First-principles data

Crystal & Space group & Functional & Result \\
\hline
TaCo$_3$Ga$_2$ & #123 & DFT (r2SCAN) & heat of formation -0.20 eV/atom \\
La5Co2In & Immm & DFT (r2SCAN) & C$_{abs}$/V of a small sphere in water (400–700 nm) 16 μm²/μm³; C$_{abs}$/V of a small sphere in water (700–1350 nm) 4.9 μm²/μm³ \\